Computed values

Compound, Symmetry, Case, Functional, Remark, "Equilibrium activation energy of diffusion by Ti vacancies, from its most stable site (Ru-rich) [eV]", "Equilibrium activation energy of diffusion by Ti vacancies, from its most stable site (Ti-rich) [eV]"
Ru1 Ti1, "Pm-3m, no. 221", "Zr dissolved, rich limits set by the pure elements or spontaneous vacancies, ignoring other compounds", optB86b-vdW on r2SCAN geometries, the same calculation in r2SCAN missed its lab check; this route is in doubt, 4.33, 5.86